DFT results

| crystal | space group | method | mass per unit volume [g/cm3] | energy above the convex hull of competing phases [meV/atom] | atomisation energy per atom [eV atom⁻¹] | DOS at the Fermi level [per eV per atom] |
|---|---|---|---|---|---|---|
| Cr2ReB | #63 | r2SCAN meta-GGA | 11.82 | 29 | 5.36 | 0.74 |